## CaLa3Sb2 (No. 107)
PBEsol results
D_calc: 6.25 g/cc
density of states at the Fermi level: 1.08 per eV per atom

## Cs2LiBiCl6 (No. 225)
r2SCAN+rVV10 results
total (electronic + ionic) dielectric constant: 12.3

## Li5AgAs2 (No. 115)
HSE06 results
computed bandgap: 1.54 eV

## LaY3I2O12Cl2 (No. 18)
r2SCAN results
formation energy from the elements: -2.15 eV per atom